Calculated properties

According to HSE03, Sr7CaRu4Ga4 (R3m) has a calculated energy gap of 0.00 eV.
At the PBEsol+SOC level, the (110) surface of PuRu (Pm-3m) (7.0 Å film) (remark: doubtful) shows a density of states N(E) averaged over approximately EF ± 0.2 eV of 2.720 states/eV per atom, a largest local spin magnetic moment μ_spin of 4.668 μB and a maximum absolute m_orb over all atomic sites of 2.328 μB.
According to SOGGA, bismuth substituting for copper (Bi(Cu)) (site 2 of 2) in BaCu3O4 (Cmmm) (1 in 12) (remark: doubtful: the moment doesn't fit the electron count, so bands are partly filled on this k-mesh) has a net magnetic moment of the simulation cell (spin only) of 1.84 μB and a largest local spin magnetic moment μ_spin of 0.361 μB.
According to DFT (LDA), a neutral nickel-site vacancy (V(Ni)) (site 2 of 2) in Ni6InSn (P-6m2) (24-atom cell) has a density of states N(E) averaged over approximately EF ± 0.4 eV of 1.117 states/eV per atom.
According to WC, ScCoP (P31m) has a density of states N(E) averaged over approximately EF ± 0.4 eV of 0.643 states/eV per atom and a spin polarization near EF of -7.72 %.
At the GAM level, Sc4IrCoNi2 (R-3m) shows a density of states N(E) averaged over approximately EF ± 0.2 eV of 0.637 states/eV per atom.
At the DFT (PBEsol) level, Mg2Pt4Al3Ga (Pmm2) shows a density of states N(E) averaged over approximately EF ± 0.4 eV of 0.387 states/eV per atom and a ΔH_mix relative to MgPt2Ga2 (Pmmn) and MgPt2Al2 (Pmmn) of -1.802 meV atom⁻¹.
According to hybrid DFT (HSE06), the (001) surface of rock-salt ThN (Fm-3m) (15.4 Å film) has a calculated energy gap of 0.00 eV.
According to BLYP, a (11-20) thin film of CoNiCu3 (about 7 Å thick, with Pt for the outermost Co) has a density of states N(E) averaged over approximately EF ± 0.2 eV of 0.747 states/eV per atom, a spin polarization near EF of -50.84 % and a largest local spin magnetic moment μ_spin of 1.610 μB.
At the DFT (r2SCAN) level, CoNiB (Fdd2) shows a density of states N(E) averaged over approximately EF ± 0.4 eV of 0.796 states/eV per atom.
At the DFT (r2SCAN) level, the (110) surface of BaHfWN4 (P21/m) (7.9 Å film) shows a VBM depth below vacuum of 3.90 eV.
According to DFT (LDA), a neutral As-on-In antisite (next to 3 As and 1 P) in In5Ga2P2As5 (Imm2) (28-atom cell, from the pure elements) (remark: doubtful: it includes the strain energy of another functional's geometry) has a defect formation energy of 1.70 eV.
According to DFT (PBEsol), a neutral aluminum antisite on the silicon site (Al(Si)) in ScAl2Si (I-4m2) (36-atom cell, from the pure elements) has a defect formation energy of 0.28 eV.
According to HISS, the Y2Sc3GaN6(100) surface (C2/m) (20.6 Å film) has a calculated energy gap of 1.96 eV.
At the WC level, Sr2MnNi3Ge4 (C222) shows a density of states N(E) averaged over approximately EF ± 0.4 eV of 0.621 states/eV per atom, a spin polarization near EF of 2.07 % and a largest local spin magnetic moment μ_spin of 3.146 μB.
At the MS1 level, a (101) thin film of Sr2BiF2 (about 8 Å thick (on the ordered crystal's own axes), with H for the outermost F) (remark: doubtful) shows a density of states N(E) averaged over approximately EF ± 0.2 eV of 0.285 states/eV per atom.
At the DFT (PBEsol) level, In substituting for Mg in MgTiZn (P4/nmm) (1 in 8) shows a substitutional energy of -0.03 eV.
At the DFT (r2SCAN) level, Ni2ZrSnO6 (R3) (remark: not the ground state) shows a largest local spin magnetic moment μ_spin of 1.676 μB.
At the DFT (r2SCAN) level, the VRh5(010) surface (Cmmm) (22.5 Å film) shows a density of states N(E) averaged over approximately EF ± 0.2 eV of 0.846 states/eV per atom.
At the DFT (PBEsol) level, the CsRbTlSb(010) surface (Imm2) (9.3 Å film) shows a surface energy σ of 0.24 J/m².
According to PET-OMAD-S+D3(BJ) (machine-learned potential), a two-dimensional crystal of BiSbTe3 (P2_1/m) (2 layers) has a cleaving energy of 0.76 J/m².
At the PET-MAD-S 1.6 (machine-learned potential) level, Fr2Pd3Te4 (Fmmm) shows a lowest zone-center optical phonon frequency (negative if imaginary) of 33.92 1/cm.
According to DFT (r2SCAN), Ga substituting for Ge in ScAgGe (P-6m2) (1 in 12) has a substitutional energy of -0.08 eV.
At the WC level, a neutral sodium-site vacancy (V(Na)) in Na2LiRhH6 (Fm-3m) (40-atom cell) shows a net magnetic moment of the simulation cell (spin only) of 1 μB and a largest local spin magnetic moment μ_spin of 0.139 μB.
At the hybrid DFT (HSE06) level, the InHBr(001) surface (C2/m) (13.4 Å film) shows a VBM depth below vacuum of 5.56 eV.
At the AM05 level, the Sc4CoPd2Zn(10-10) surface (R-3m) (6.6 Å film) shows a WF of 2.77 eV.
At the hybrid DFT (HSE06) level, the BaPdZnAl(11-20) surface (R3m) (6.5 Å film) shows a WF of 2.34 eV.
According to DFT (r2SCAN), the (110) surface of SnS2 (I-42d) (6.1 Å film) has an electron affinity (EA) of 5.33 eV. Measurements on SnS2 (P-3m1) find an electron affinity of 4.16 eV (single crystal, 300 K, slight surface contamination, possible band bending, XPS and IPES).
According to MS-B86bl, the FeCo3Ge(001) surface (Cmcm) (5.9 Å film) has a net spin moment of 1.54 μB/atom.
At the DFT (PBEsol) level, the (111) surface of L12 PuPd3 (Pm-3m) (4.7 Å film) shows a mean nearest-neighbour (NN) spacing of 2.769 Å, a slab thickness between the outermost nuclei of 2.531 Å and a shortest interatomic distance of 2.744 Å.
At the N12 level, a neutral indium-site vacancy (V(In)) (next to 3 Ag, 3 Au, 3 In and 2 Ni) in NiAuAgIn2 (P3m1) (30-atom cell) shows a density of states N(E) averaged over approximately EF ± 0.4 eV of 0.489 states/eV per atom.
According to DFT (LDA), Ca3Zn2Ga (P4/mmm) has a calculated energy gap of 0.00 eV.